Within harmonic transition-state theory on RPBE//rev-vdW-DF2, the reaction CCN* → C2* + N* on Al-terminated γ-TiAl(110) is found to have a decadic logarithm of the forward rate coefficient in s⁻¹ at 200 °C of 7.4, a decadic logarithm of the forward rate coefficient in s⁻¹ at 300 °C of 8.4, a decadic logarithm of the forward rate coefficient in s⁻¹ at 400 °C of 9.2 and a base-10 logarithm of the per-site reverse rate constant in s⁻¹ at 300 °C and unit coverages of 1.9.
Within optB88-vdW//rev-vdW-DF2, the reaction SiH2N(CH3)2* → N(CH3)2* + SiH2* on Mo(111) (remark: not checked against measurements) is found to have a ΔE of reaction with adsorbates at infinite separation of -0.06 eV.
Within transition-state theory on rev-vdW-DF2//r2SCAN+rVV10, the reaction [CHO2]* + Ru(tmm)(CO)3 → [CHO2]Ru(tmm)(CO)2* + CO (Ru(tmm)(CO)3 = tricarbonyl(trimethylenemethane)ruthenium) at a full inhibitor layer of HCOOH (bound by HCOOH → CHO2* + ½ H2; 5.6 per nm²) on TiN(100) (clean surface) (1.78 nm² cell, gas at 10 Pa) (remark: not checked against measurements; from a constrained structure, not a true saddle; with estimated vibrations) is found to have a kB T² d ln k/dT for the reaction from the adsorbed state at 250 °C of 2.38 eV, a log10 of the first-order rate constant for reaction of the adsorbed species, in s⁻¹, at 250 °C of -9.8, a decadic logarithm of the reverse reaction rate constant, k in s⁻¹, at 250 °C of 8.5 and a base-10 logarithm of the reactive sticking coefficient, 250 °C of -24.0.
Within RPBE//rev-vdW-DF2, the reaction cyclo[CH(SiCl2)CHCHCHCH]* → cyclo[CH(SiCl)CHCHCHCH]* + Cl* on Si-terminated ZrSi2(021) (axes c < a < b) is found to have a forward activation barrier from the adsorbed reactant of 0.51 eV.
Within r2SCAN+rVV10, the reaction Si-H + H2O → Si-OH + H2 of one molecule with one Si-H bond in a-SiCN:H with 39 at.% H (modeled as Si36N22C28H54) (at one 1.49 Å bond picked for a low transition state, with the attacked Si bonded to 1 H, 2 N and 1 C, and the leaving H to 1 Si) (remark: barely checked against measurements; the glass is a bond-switching model; other bonds change too; probably about 0.2 eV too low, to judge by coupled cluster on molecules) is found to have a TS energy (relative to the isolated molecule and bare glass) of 1.09 eV and an activation barrier ΔE‡ referenced to the molecule's most stable precursor state at the bond of 1.51 eV.
The reaction O-H* + ZnCl2 → O-ZnCl* + HCl (first ligand exchange) on bixbyite-structure In2O3(111) surface hydroxylated with 3.4 bridge-bonded OH per nm² (1.78 nm² cell) was studied in RPBE//r2SCAN+rVV10 (remark: r2SCAN+rVV10 missed its lab check on barriers), where its activation energy from the adsorbed state equals 1.52 eV, its relative energy of the transition state (zero = separated reactants) equals 0.60 eV, its Ea,rev (from an intermediate) equals 0.21 eV and its energetic span δE, max(Ej − Ei) with state j after state i, desorption included equals 1.52 eV.
Within HSE06 ΔSCF on r2SCAN geometries, an Ag_Al center in 2H-AlN (charge -2, atom: Al with 4 N at 1.80 to 1.91 Å, 3.1 Å from the defect) (remark: such values missed their lab check, which had only other elements) is found to have an Al 2p binding energy shift with respect to the pristine bulk of -1.20 eV.
Within transition-state theory on r2SCAN+rVV10, the reaction Si-CH3 + HF → Si-F + CH4 of one molecule with one Si-CH3 bond in organosilicate glass (SiCOH) with one methyl group to each Si (modelled as Si22C22O33H66) (at one 1.86 Å bond picked for a low transition state, with the attacked Si bonded to 2 O and 2 C, and the leaving C to 3 H and 1 Si at angles of 110°, 111° and 112° to the bond) (remark: not checked against measurements; the glass is a bond-switching model; may be several orders of magnitude too high; no tunnelling or back reaction) is found to have a common logarithm of the rate constant in s⁻¹ at T = 25 °C, given a molecule neighboring the bond of -15.9 and a log10 per-bond rate (s⁻¹, equilibrated with 1 bar of gas, 25 °C) of -15.9.
Within LAK on r2SCAN geometries, an O atom (bonded to 3 Ga; 3.52 Å from the defect) at an O vacancy holding one H (charge -1; as H on metal; the missing O was bonded to 2 Ga and 1 Zn; nearest metals Zn at 1.6 Å, Ga at 1.8 Å, Ga at 1.9 Å, Zn at 3.2 Å and In at 3.3 Å) in amorphous InGaZnO4 (remark: such values missed their lab check; a learned potential made the glass; it may ionize in a larger cell; metals trap two of the electrons, and in HSE06 such forms are almost never as stable as charge +1) is found to have a nuclear quadrupole coupling constant C_Q of ¹⁷O of 5.31 MHz.
An O atom (bonded to 4 Zn at 1.93 to 2.05 Å) in amorphous In-Ga-Zn oxide (In:Ga:Zn = 1:3:2) (defect-free, quenched sample 2) was studied in r2SCAN with semicore states (remark: such values missed their lab check; a learned potential made the glass), where its nuclear quadrupole coupling constant C_Q of ¹⁷O equals -1.98 MHz.
S_Sc substitution at the Σ5 (310)[001] STGB in Cu3Au-type Al3Sc (1.89 solute atoms per nm²) was studied in PBEsol + Landauer transport (remark: the same calculation in r2SCAN missed its lab check on pure metals' clean boundaries; may not be converged), where its ΔγGB (specific resistance change from the clean GB) equals 0.31 fΩ m², its resistance-area product equals 2.07 fΩ m², its R̄ equals 54.6 % and its area-normalized Landauer conductance equals 0.2638 ×10¹⁵ S/m².
monoclinic Hf0.5Zr0.5O2, space group P21/c, with Al on 12.5% and Nb on 12.5% of cation sites (stress-free, one quasi-random Hf12Zr12Al4Nb4O64 cell) was studied in PBEsol (remark: not checked against measurements), where its pseudocubic lattice parameter, shortest axis equals 5.048 Å, its pseudocubic lattice parameter bpc, with apc ≤ bpc ≤ cpc equals 5.087 Å and its maximum pseudocubic lattice parameter equals 5.278 Å.
An O atom (of a hydroxyl; neighbours In at 2.07 Å (which has 5 O), In at 2.26 Å (7 O); H at 0.983 Å; 0.98 Å from the defect) at interstitial H (charge -1; as a hydroxyl; nearest metals In at 2.4 Å, In at 2.5 Å, In at 2.9 Å, Ga at 2.9 Å and Ga at 3.3 Å) in amorphous In-Ga-Zn oxide (In:Ga:Zn = 3:1:1) was studied in HSE06 ΔSCF on r2SCAN geometries (remark: a learned potential made the glass; metals trap two of the electrons, and in HSE06 such forms are almost never as stable as charge +1; without the cell's charged background, about 0.2 eV higher per unit of positive charge), where its O 1s BE shift vs. mean O BE of the defect-free film equals 0.48 eV.
A Zn atom (bonded to 5 O; 3.29 Å from the defect) at interstitial H (charge +1; as a hydroxyl; nearest metals Zn at 2.5 Å, Zn at 2.6 Å, In at 2.6 Å, In at 2.6 Å and Zn at 2.8 Å) in non-crystalline In-Zn oxide of metal composition In:Zn = 1:2 was studied in r2SCAN (remark: not checked against measurements; a learned potential made the glass; without the cell's charged background, about 0.2 eV higher per unit of positive charge; with the core hole its sign may differ), where its Zn 1s BE shift (initial state only) vs. mean Zn BE of the defect-free film equals 0.11 eV and its Zn 1s binding energy shift without final-state effects, relative to the same atom in the absence of the defect equals 0.11 eV.
Cl substitutional at the Bi site of freestanding single-layer BiOCl was studied in r2SCAN+rVV10 (remark: one charge is never the lowest in HSE06 (negative U); such values missed their lab check), where its (0/1-) defect level above the top of the valence band equals 1.38 eV, its (0/1-) defect level below the bottom of the conduction band equals 1.82 eV and its vacuum-aligned ε(0/-1) equals -6.34 eV.
Within HSE06 ΔSCF on r2SCAN geometries, the Ge_Si-V_N associate in beta-Si3N4 (space group P63/m) (charge +1, on the N site with 3 Si at 1.73 to 1.74 Å, atom: Ge with 3 N at 1.86 to 1.89 Å, part of the defect) (remark: such values missed their lab check) is found to have a Ge 2p core-level binding energy shift relative to substitutional Ge on the Si site in charge state 0 of -0.08 eV.